According to rev-vdW-DF2, the surface reaction MoO₂Br₂_ads → MoOBr₂_ads + O_ads on Mo(321) with 10.8 × 10¹⁴ cm⁻² of preadsorbed H (surface cell area 1.11 nm²) (remark: further bonds break past the saddle) has a d(Mo–O) at the transition state for the bond being cleaved of 2.60 Å, a modulus of the imaginary harmonic frequency of the transition structure on a rigid slab of 78 cm^-1, a net Bader charge on the adsorbate in the activated complex of -2.29 e and a ZPE correction to E_a,fwd of -0.02 eV.